r2SCAN+rVV10 gives Ta2MnB2 (tantalum manganese boride) (space group P4/mbm) a theoretical band gap of 0.0 eV. an optimally tuned hybrid with spin-orbit coupling predicts that wurtzite MgTe (space group P63mc) has a theoretical band gap of 3.9 eV. Experiment gives it a band gap of 3.49 eV (β, wurtzite, direct).